First-principles data

Calculations on Pt4ZnCuAl2 (space group Cmmm, no. 65) with HSEsol yield a B0 of 221 GPa.

With rVV10, we obtain for ScSeCl (space group Pmmn, no. 59) a B0 of 32 GPa.

With DFT-PBEsol, we obtain for InGa2As3 (space group Imm2, no. 44) a B0 of 63 GPa.

Calculations on ordered In2Si1.5Ge0.5O7 (space group R-3m, no. 166) with DFT-PBEsol yield a B0 of 233 GPa.

With DFT-r2SCAN, we obtain for ordered Ra2SrSe1.5S1.5 (space group C2, no. 5) a B0 of 40 GPa.

Calculations on Rb2SnTeO6 (space group R3) with SevenNet-l3i5 (machine-learned potential) yield a B0 of 49 GPa.

Calculations on RuNiGaMg (space group Pmmm, no. 47) with DFT-HSE06 yield a B0 of 158 GPa.

With PET-OMAD-S (machine-learned potential), we obtain for HT-TiPtGe (space group Pnma) a B0 of 175 GPa.